In_3/Si(100)-p(2×2), clean, asymmetric dimers, unreacted on the surface by rev-vdW-DF2 (remark: the same calculation in r2SCAN+rVV10 missed its lab check) → heaped or upright form energy, taken relative to the flat-lying form 1.50 eV
amorphous phase of In-Ga-Zn-O with 1:4:1 cation stoichiometry, In atom (bonded to 6 O; 2.58 Å from the defect) at an O vacancy holding two H (charge +2; as one H on metal and a hydroxyl; the missing O was bonded to 3 Ga; nearest metals Ga at 1.5 Å, Zn at 2.9 Å, Ga at 3.0 Å, Ga at 3.0 Å and Ga at 3.0 Å) by r2SCAN (remark: such values missed their lab check, which had only other elements; a learned potential made the glass; includes a lasting rearrangement of the glass; the sign means little, as η is near 1) → indium-115 quadrupolar coupling C_Q -164 MHz, asymmetry η_Q of the quadrupole coupling tensor 0.97
α-Al2O3 [R-3c], C on Al's site next to Si on Al's site, in its lowest form at each charge by HSE06 (remark: not checked against measurements) → change in defect formation energy at -1.5% volumetric strain under hydrostatic deformation, charge state +2, Fermi level at the VBM -33 meV, change in defect formation energy at +1.5% volumetric strain under hydrostatic deformation, charge state +2, Fermi level at the VBM 23 meV, formation energy at -2% (001) biaxial strain relative to the unstrained crystal, charge state +2, Fermi level at the valence band maximum -256 meV, formation energy at +2% (001) biaxial strain relative to the unstrained crystal, charge state +2, Fermi level at the valence band maximum 613 meV, change in defect formation energy at -1% strain under uniaxial stress along [100], charge state +2, Fermi level at the VBM -41 meV, change in defect formation energy at +1% strain under uniaxial stress along [100], charge state +2, Fermi level at the VBM 111 meV
zinc-blende gallium monoarsenide, tellurium-carbon pair (Te(As)–C(As)), charge 0, Cs symmetry, local vibrational mode: the highest of 3, mainly a stretch of Ga-C by PBEsol at r2SCAN's lattice → vibrational wavenumber in the harmonic approximation using a cell with 64 sites and a single k point 570 1/cm
surface reaction MoO2Br2* + Si* → MoO2Br* + SiBr* on the Si-terminated Mo5Si3(110) surface by rev-vdW-DF2 (remark: this method puts whole depositions too far uphill) → reaction energy at infinite separation of the adsorbed species -0.52 eV
short-circuited W(110)/Pca2_1-ZrO2(001)/W(110) heterostructure, 8 cation planes thick, bcc W strained to fit the film, abrupt single-domain model, polarization counted from cubic fluorite, with 1/2 H added for each outermost cation at its top interface, polarized away from the top interface by TASK on r2SCAN+rVV10 geometries (remark: not checked against measurements) → through-thickness electric field in the film (positive along P, negative against it) 2.2 MV/cm
reactant complex of the gas-phase abstraction Cu(dmap)2 + OH → Cu(CH3N(CH3)CHCH(CH3)O)(dmap) + H2O, singlet; dmap: 1-dimethylamino-2-propoxide by r2SCAN-D4//ωB97X-D3(BJ) (remark: not checked against measurements) → enthalpy relative to the separated reactants at 298 K -130.5 kJ/mol
amorphous In-Ga-Zn oxide (In:Ga:Zn = 1:2:1), Ga atom (bonded to 4 O at 1.83 to 1.84 Å), defect-free, quenched sample 8 by HSE06 on r2SCAN geometries (remark: such values missed their lab check; a learned potential made the glass; the sign means little, as η is near 1) → ⁷¹Ga NMR quadrupolar coupling parameter C_Q 3.5 MHz